DFT results

formula, space group, case, theory, calculated minimum direct energy gap [eV]
ordered HfGe₀.₅Si₀.₅O₄, "P4̄m2, tetragonal", +0.5% isotropic strain within the (001) plane, HSE06@PBE, 4.901
KBiSeTe, R3m, -, PBEsol, 1.316
BaGeTeO6, P-6c2, -, HSE06, 5.255
Pb₃ZnS₄ (lead zinc sulfide), "P4̄3m, cubic", fixed Pb₃ZnSe₄ cell, PBEsol, 1.365